[GAM] Fe2Pd3Pt3 (space group Fmmm) (remark: not the ground state): ΔH_f = -0.18 eV atom⁻¹
[rev-vdW-DF2] Mg5Rh6Sn (space group Cmmm) (remark: doubtful: it includes the strain energy of another functional's geometry): ΔH_f = -0.40 eV atom⁻¹
[DFT (r2SCAN)] Mg4IrCu2 (space group R-3m): ΔH_f = -0.15 eV atom⁻¹
[rVV10] Hf3Zr2S4Se6 (space group Cm), nanosheet, 1L nanosheet: ΔH_f = -1.36 eV atom⁻¹